Simulation summary

[r²SCAN on r²SCAN+rVV10 geometries] pristine p(2×2)-reconstructed Ge(100) with buckled dimers, surface Ge atom (bonded to 3 Ge, and to C of the adsorbate; 0.4 Å below the adsorbate-free surface's top heavy atom) beside intact adsorbed dicobalt hexacarbonyl tert-butylacetylene, coverage 0.78 per nm² (remark: partly dissociated, with a bond stretched by over 18%): Bader effective charge of germanium in the ground state = 0.33 e, Bader atomic charge q(Ge) in the core-hole final state, hole charge counted = 0.00 e